Simulation summary

Formula & Space group & Case & Theory & Remark & Highest optical phonon frequency at Γ [cm^-1] \\
\hline
Rh$_2$Ti & Cmmm & +1% biaxial strain in the (001) plane, other dimensions held & PET-OMAD-S (machine-learned potential) & without LO-TO splitting & 269 \\